DFT results

AgSbF6 (Fm-3m) by DFT (r2SCAN) -> formation energy relative to the convex hull 19 meV atom⁻¹, E_coh 3.54 eV/atom, mass per unit volume 3.54 g cm⁻³, ΔHf (incl. SOC) -2.199 eV/atom; vs experimental value: AgSbF6 (KSbF6 type, cubic, Ia-3): density = 4.75 g/cm³ (pycnometry)
Cr2AlC MAX phase (#194) by DFT (r2SCAN) -> NN Cr–C separation 1.98 Å, NN Cr–Al separation 2.67 Å
Zr-Ti-Mo compound ZrTi2Mo (#123) by DFT (r2SCAN) (remark: elastically unstable) -> elastic stiffness constant C11 208 GPa, elastic stiffness constant C12 82.8 GPa, elastic stiffness constant C13 99.1 GPa, elastic stiffness constant C33 141 GPa, elastic stiffness constant C44 -24.2 GPa, elastic stiffness constant C66 34.1 GPa
C15H9ClO2 (#2) by r2SCAN+rVV10 -> C 2p electron count per atom (filled states) 2.7, occupied C 2p band center relative to the valence band maximum -5.16 eV, H 1s electron count per atom (filled states) 0.7, occupied H 1s band center relative to the valence band maximum -6.15 eV, O 2p electron count per atom (filled states) 4.2, occupied O 2p band center relative to the valence band maximum -4.35 eV
Y-Pt-Au compound Y5Pt2Au2 (#64) by DFT (r2SCAN) -> Y 4d contribution to N(EF) in states per eV per Y atom 0.94, Pt 5d contribution to N(EF) in states per eV per Pt atom 0.11, Au 5d contribution to N(EF) in states per eV per Au atom 0.066
Ti-Rh-Au compound Ti2RhAu (#123) by DFT (r2SCAN) -> reflectance dip wavelength 490 nm, reflectivity at the bottom of the spectral dip 45 %
LaCuNb2O7Cl (Pbam) by r2SCAN+U -> Nb 4d electron count per atom (filled states) 2.5, occupied Nb 4d band center relative to the valence band maximum -4.12 eV, O 2p electron count per atom (filled states) 4.8, occupied O 2p band center relative to the valence band maximum -2.70 eV, Cl 3p electron count per atom (filled states) 5.6, occupied Cl 3p band center relative to the valence band maximum -1.57 eV
Sr-Ni-Ir-Ga compound Sr2NiIr3Ga4 (#115) by DFT (r2SCAN) -> modulus of elasticity in shear 36.2 GPa, Young's modulus 98.4 GPa, ν 0.36, mass per unit volume 9.68 g cm⁻³, incompressibility K 115 GPa, universal anisotropic index 0.33
Bi2MgCoO6 (P21/c) by r2SCAN+U -> mean atoms-in-molecules (AIM) basin volume for Bi 15.7 Å3, mean atoms-in-molecules (AIM) basin volume for Mg 4.5 Å3, mean atoms-in-molecules (AIM) basin volume for Co 7.0 Å3, mean atoms-in-molecules (AIM) basin volume for O 11.8 Å3
zinc aluminum tin arsenide ZnAlSn2As4 (#121) by r2SCAN+rVV10 -> bulk modulus B 58 GPa
Rb2Sn2Ge2O7 (P-3m1) by DFT (r2SCAN) -> mean net atomic charge of Rb from Bader analysis 0.87 e, mean net atomic charge of Sn from Bader analysis 1.34 e, mean net atomic charge of Ge from Bader analysis 2.48 e, mean net atomic charge of O from Bader analysis -1.34 e
C7H15BrN2O (#4) by r2SCAN+rVV10 shifted to the HSE06 gap -> index of refraction at 31° to the a-axis for a wavelength of 589 nm 1.58, refractive index (589 nm, 15° from c) 1.59, refractive index along the b axis at 589 nm 1.64